According to DFT (PBE), CsNbCl<sub>6</sub> (C2/c) has a density ρ of 2.72 g/cm3, an E<sub>compound</sub> − E<sub>competing</sub> phases of -34 meV atom⁻¹ and a cohesive energy per atom of 3.60 eV per atom. According to r2SCAN+U, Fe7O9F3 (P1) has a density ρ of 4.80 g/cm3. At the DFT (r2SCAN) level, NaLuSn (Pnma) shows a density ρ of 5.92 g/cm3, an E<sub>compound</sub> − E<sub>competing</sub> phases of 111 meV atom⁻¹ and a cohesive energy per atom of 3.29 eV per atom. At the r2SCAN+rVV10 level, CsAg2I3 (Cmcm) shows a density ρ of 5.17 g/cm3, an E<sub>compound</sub> − E<sub>competing</sub> phases of -6 meV atom⁻¹ and a cohesive energy per atom of 2.70 eV per atom. According to r2SCAN+rVV10, TlCo<sub>2</sub>SbO<sub>6</sub> (R-3) (ISPIN = 1) has a density ρ of 6.20 g/cm3 and a cohesive energy per atom of 4.58 eV per atom. According to DFT (PBE), vacancy-ordered double perovskite Rb<sub>2</sub>PdCl<sub>6</sub> has a density ρ of 3.06 g/cm3, an E<sub>compound</sub> − E<sub>competing</sub> phases of -99 meV atom⁻¹ and a cohesive energy per atom of 2.76 eV per atom. According to DFT (r2SCAN), Sc<sub>4</sub>Pt<sub>7</sub>Ga<sub>6</sub> (Im-3m) has a density ρ of 11.68 g/cm3, an E<sub>compound</sub> − E<sub>competing</sub> phases of -43 meV atom⁻¹, a cohesive energy per atom of 5.38 eV per atom and an electronic density of states at the Fermi level N(E<sub>F</sub>) of 0.28 per eV per atom. According to r2SCAN+rVV10, Cs<sub>2</sub>Nb<sub>3</sub>O<sub>5</sub>F<sub>7</sub> (C2/c) has a density ρ of 4.36 g/cm3, an E<sub>compound</sub> − E<sub>competing</sub> phases of -9 meV atom⁻¹ and a cohesive energy per atom of 5.72 eV per atom. At the DFT (r2SCAN) level, VCl<sub>2</sub> (Pbcn) shows a density ρ of 3.27 g/cm3 and a cohesive energy per atom of 4.09 eV per atom. In the lab, VCl2 (P-3m1) shows a density of 3.09 g/cm³ (293 K) and a cohesive energy of 3.98 eV per atom (heats of formation). At the DFT (PBE) level, Sr<sub>3</sub>Fe<sub>2</sub>O<sub>5</sub>(OH)<sub>2</sub> (I4/mmm) shows a density ρ of 4.06 g/cm3, an E<sub>compound</sub> − E<sub>competing</sub> phases of 41 meV atom⁻¹ and a cohesive energy per atom of 4.86 eV per atom. At the r2SCAN+D4 level, Ti<sub>5</sub>Te<sub>6</sub> (C2/m) shows a density ρ of 6.22 g/cm3, an E<sub>compound</sub> − E<sub>competing</sub> phases of 63 meV atom⁻¹ and an electronic density of states at the Fermi level N(E<sub>F</sub>) of 0.47 per eV per atom. According to DFT (r2SCAN), UIrPtSi<sub>2</sub> (P4/nmm) has a density ρ of 13.14 g/cm3, a cohesive energy per atom of 6.46 eV per atom and an electronic density of states at the Fermi level N(E<sub>F</sub>) of 0.803 per eV per atom. At the r2SCAN+rVV10 level, KLiY2Se4 (Cmcm) shows a density ρ of 4.34 g/cm3 and a cohesive energy per atom of 4.74 eV per atom. At the DFT (r2SCAN) level, ZrFe<sub>3</sub>Co<sub>2</sub> (Imm2) shows a density ρ of 7.88 g/cm3, an E<sub>compound</sub> − E<sub>competing</sub> phases of 71 meV atom⁻¹, a cohesive energy per atom of 5.01 eV per atom and an electronic density of states at the Fermi level N(E<sub>F</sub>) of 0.69 per eV per atom. According to DFT (r2SCAN), ThNi4Al (Cmmm) has a density ρ of 9.49 g/cm3, an E<sub>compound</sub> − E<sub>competing</sub> phases of -18 meV atom⁻¹, a cohesive energy per atom of 5.21 eV per atom and an electronic density of states at the Fermi level N(E<sub>F</sub>) of 0.64 per eV per atom. At the DFT (r2SCAN) level, Cu<sub>2</sub>Fe<sub>5</sub>S<sub>8</sub> (P1) shows a density ρ of 3.82 g/cm3 and a cohesive energy per atom of 4.17 eV per atom. According to DFT (r2SCAN), Lu<sub>2</sub>CTe (R-3m) has a density ρ of 9.88 g/cm3, an E<sub>compound</sub> − E<sub>competing</sub> phases of 12 meV atom⁻¹, a cohesive energy per atom of 5.68 eV per atom and an electronic density of states at the Fermi level N(E<sub>F</sub>) of 0.11 per eV per atom. At the DFT (r2SCAN) level, AgGdO<sub>2</sub> (R-3m) shows a density ρ of 7.16 g/cm3, an E<sub>compound</sub> − E<sub>competing</sub> phases of 5 meV atom⁻¹ and a cohesive energy per atom of 5.52 eV per atom. At the DFT (r2SCAN) level, CaScZrN3 (P3m1) shows a density ρ of 4.75 g/cm3, an E<sub>compound</sub> − E<sub>competing</sub> phases of 42 meV atom⁻¹ and a cohesive energy per atom of 6.22 eV per atom. At the DFT (r2SCAN) level, CsCu<sub>2</sub>AsO<sub>4</sub> (I4/mcm) shows a density ρ of 3.97 g/cm3 and a cohesive energy per atom of 4.04 eV per atom. According to DFT (r2SCAN), CsAu (P-62m) has a density ρ of 6.47 g/cm3 and a cohesive energy per atom of 2.34 eV per atom. In experiments on CsAu (CsCl type, Pm-3m), the density is 7.065 g/cm³. According to DFT (r2SCAN), ordered In<sub>0.5</sub>Al<sub>1.5</sub>O<sub>3</sub> (Cm) has a density ρ of 4.60 g/cm3, an E<sub>compound</sub> − E<sub>competing</sub> phases of 76 meV atom⁻¹ and a cohesive energy per atom of 5.89 eV per atom. According to DFT (r2SCAN), TlCa<sub>2</sub>SbTe<sub>4</sub> (Cmmm) has a density ρ of 5.71 g/cm3, an E<sub>compound</sub> − E<sub>competing</sub> phases of 12 meV atom⁻¹ and a cohesive energy per atom of 3.31 eV per atom. At the DFT (r2SCAN) level, Ca<sub>2</sub>Y<sub>2</sub>BeN<sub>4</sub> (I4/mmm) shows a density ρ of 4.12 g/cm3, an E<sub>compound</sub> − E<sub>competing</sub> phases of 10 meV atom⁻¹ and a cohesive energy per atom of 5.43 eV per atom. According to DFT (r2SCAN), BaLu<sub>2</sub>O<sub>4</sub> (Fd-3m) has a density ρ of 7.81 g/cm3, an E<sub>compound</sub> − E<sub>competing</sub> phases of 45 meV atom⁻¹ and a cohesive energy per atom of 6.68 eV per atom. According to r2SCAN+D3, Hg<sub>11</sub>Br<sub>4</sub>Cl<sub>2</sub> (C2/m) has a density ρ of 9.15 g/cm3 and an E<sub>compound</sub> − E<sub>competing</sub> phases of 14 meV atom⁻¹. According to DFT (r2SCAN), LiNiO<sub>2</sub> (C2/m) has a density ρ of 4.89 g/cm3, an E<sub>compound</sub> − E<sub>competing</sub> phases of 18 meV atom⁻¹ and a cohesive energy per atom of 4.52 eV per atom. Measurements on LiNiO2 (layered, R-3m) find a density of 4.7 g/cm³. According to DFT (r2SCAN), BaZn2Bi2 (Pnma) has a density ρ of 7.63 g/cm3, an E<sub>compound</sub> − E<sub>competing</sub> phases of 5 meV atom⁻¹, a cohesive energy per atom of 2.40 eV per atom and an electronic density of states at the Fermi level N(E<sub>F</sub>) of 0.023 per eV per atom. According to DFT (r2SCAN), AcMnGe (P4/nmm) has a density ρ of 7.80 g/cm3, an E<sub>compound</sub> − E<sub>competing</sub> phases of 11 meV atom⁻¹, a cohesive energy per atom of 4.14 eV per atom and an electronic density of states at the Fermi level N(E<sub>F</sub>) of 0.18 per eV per atom. According to DFT (r2SCAN), YbFeB4 (Cmmm) has a density ρ of 8.20 g/cm3, an E<sub>compound</sub> − E<sub>competing</sub> phases of -43 meV atom⁻¹, a cohesive energy per atom of 5.78 eV per atom and an electronic density of states at the Fermi level N(E<sub>F</sub>) of 0.43 per eV per atom. According to r2SCAN+rVV10, CsBr2F (Amm2) has a density ρ of 3.73 g/cm3 and a cohesive energy per atom of 2.64 eV per atom. According to DFT (r2SCAN), Gd<sub>2</sub>YbTlN (P4/mmm) has a density ρ of 10.30 g/cm3, an E<sub>compound</sub> − E<sub>competing</sub> phases of -41 meV atom⁻¹, a cohesive energy per atom of 4.42 eV per atom and an electronic density of states at the Fermi level N(E<sub>F</sub>) of 0.64 per eV per atom.